Simulation summary

a collision-limit estimate on CCSD(T)//PBE0-D3(BJ) run on gas-phase reaction MoCl5I → MoCl5 + I (remark: not checked against measurements; at the collision or kT/h limit) finished: upper bound on log10(k∞/s⁻¹) at 200 °C = 13.0
HSE06 on r2SCAN+rVV10 geometries run on Be-doped wurtzite ZnO with Be on 50% of cation sites, unstressed, one Zn₂₄Be₂₄O₄₈ SQS, +P to −P along the lowest unconstrained path located, 48 f.u. switched finished: calculated band-gap energy (at the transition state) = 4.3 eV
RPBE//rev-vdW-DF2 run on CH₂CNH* on Al-terminated RuAl(100) (remark: the same calculation in rev-vdW-DF2 missed its lab check on binding energies) finished: free energy of adsorption with harmonic vibrational contributions at 200 °C and 10 Pa = -0.35 eV, free energy of adsorption with harmonic vibrational contributions at 300 °C and 10 Pa = -0.06 eV, free energy of adsorption with harmonic vibrational contributions at 400 °C and 10 Pa = 0.22 eV
r2SCAN with half a core hole run on am-Ga₂O₃, O atom (neighbours Ga at 1.85 Å (which has 4 O), Ga at 1.86 Å (4 O), Ga at 1.88 Å (4 O)), defect-free quenched configuration #2, spectral broadening 1 eV, measured ZnO peak used as the energy calibration standard (remark: such values missed their lab check; a learned potential made the glass) finished: leading-edge position of the O K-edge XAS at σ_abs = 0.25 Mb = 533.31 eV, intensity-weighted mean energy of the O K-edge absorption (528–548 eV) = 539.62 eV, O K-edge XAS peak position (1st of 3 peaks) = 535.7 eV, absorption peak position E_peak at the O K edge (peak 2 of 3) = 537.9 eV, O K-edge XANES peak position (peak 3 of 3) = 541.0 eV
r2SCAN+rVV10 + harmonic transition-state theory on rescaled r2SCAN geometries and vibrations run on Ru (space group P6₃/mmc), migration of the boron interstitial, ∥ [001], fastest axis (remark: the same calculation in r2SCAN missed its lab check on diffusivities) finished: common logarithm of the diffusion constant in m² s⁻¹ at 100 °C = -30.0, common logarithm of the diffusion constant in m² s⁻¹ at 400 °C = -19.4, common logarithm of the diffusion constant in m² s⁻¹ at 800 °C = -14.4, Arrhenius activation energy Ea of diffusion at 400 °C = 1.76 eV, log10 D0 (D0 in m²/s, T = 400 °C) = -6.2
rev-vdW-DF2 run on CH₃NHC adsorbed on the Al/Co-terminated CoAl(110) surface finished: q_Bader(ads) = -0.53 e, ΔΦ upon adsorption (1 adsorbate per 0.91 nm²) = -0.98 eV, highest harmonic vibrational frequency of the adsorbate = 3421 1/cm
harmonic transition-state theory on optB88-vdW//rev-vdW-DF2 run on loss of one O atom from adsorbed CCO to the Mo(110) surface, leaving C2* and O*, at an oxygen precoverage of 10.7 atoms per nm², simulation cell of 1.12 nm² in the surface plane (remark: the same calculation in rev-vdW-DF2 missed its lab check on clean surfaces' barriers; the layer rearranges into a higher form than its reference, and a lower one may exist; the layer has a lower arrangement that the search missed; the barrier may be too high, as the path starts above the reactants' lowest state) finished: log10 kb (s⁻¹ per site, unit coverages) at 300 °C = -5.5
harmonic transition-state theory on rev-vdW-DF2 run on decomposition of surface-bound NH₃ to surface-bound NH₂ and H on Ir(111) with 13.6 coadsorbed F atoms per nm², simulation cell of 1.03 nm² in the surface plane (remark: this method missed its lab check on clean surfaces' barriers) finished: log10(kf/s⁻¹) at 200 °C = -8.1, log10(kf/s⁻¹) at 300 °C = -4.3, log10(kf/s⁻¹) at 400 °C = -1.6, log10 kb (s⁻¹ per site, unit coverages) at 300 °C = 6.6
HSE06 ΔSCF on r2SCAN+rVV10 geometries run on amorphous HfO2 with 6.7 OH per nm², surface Hf atom (bonded to 7 O; 2.6 Å below the adsorbate-free surface's top heavy atom) beside intact adsorbed Hf(NMe2)4, coverage 0.84 per nm² (remark: its lab check passed, but had no case like this; one small patch, and a learned potential made the glass; its calibration, in a metal, may not carry over; at best metastable, as a reacted form is lower; a bond of the surface opens; less sure for a transition metal in a compound) finished: Hf 4f7/2 binding energy (referenced to the vacuum level of the adsorbate-free surface, calibrated to one measured line) = 21.13 eV
RPBE on rescaled r2SCAN geometries run on Cu (space group Fm-3m), freestanding 1.86 nm thick membrane with (111) surface orientation, made, 9-atomic-layer slab, ordered O adsorption on the top side at a coverage of 9 × 10¹⁴ atoms/cm² (remark: functionals differ widely on its moments) finished: DOS at EF per conductor atom = 0.414 states/(eV atom)
r2SCAN + T-matrix and Boltzmann transport run on zinc indium gallium oxide ZnInGaO₄ (space group R3m), oxygen vacancies, direction-averaged, ordered crystal model, O site in a 1 Ga/3 In coordination shell, defect charge q = +2, phonon-electron scattering omitted (remark: this method missed its lab check on dopants that give free carriers; the defect's scattering is probably a little low; the real, disordered material conducts heat much less well; a lower structure may have been missed; this charge state may not be the stable one) finished: concentration of defects at which the phonon thermal conductivity at room temperature falls by 10% = 5e+19 cm^-3
LAK on r2SCAN geometries run on amorphous mixed oxide of indium, gallium and zinc in the atomic proportions 1:2:1, O atom (bonded to 3 In and 1 Zn; 2.92 Å from the defect) at an O vacancy holding one H (charge -1; as H on metal; the missing O was bonded to 1 In, 2 Ga and 1 Zn; nearest metals Ga at 1.8 Å, In at 2.0 Å, In at 2.2 Å, Zn at 2.5 Å and In at 3.2 Å) (remark: such values missed their lab check; a learned potential made the glass; the structure isn't a minimum in HSE06; metals trap two of the electrons, and in HSE06 such forms are almost never as stable as charge +1) finished: C_Q(¹⁷O) = -3.24 MHz